Compound & Space group & Case & Method & Remark & Net spin moment of the cell [μB] & Largest spin moment on one atom [μB] \\
\hline
ScAlO3 perovskite & Pnma & Ge substituting for Al, 25% Ge & vdW-DF & doubtful & 0.432 & 0.136 \\
CrNi₅P & P4/mmm, tetragonal & Se_P, 1 in 4 & DFT-HSE06 & - & 14.16 & 3.183 \\
Y2CI2 & R-3m & neutral Y vacancy, 35-atom cell & r²SCAN0 & - & 3 & 0.373 \\
1T-PtS2 & P-3m1 & Sb substituting for S, 1 in 18 & rVV10 & doubtful & 0.382 & 0.046 \\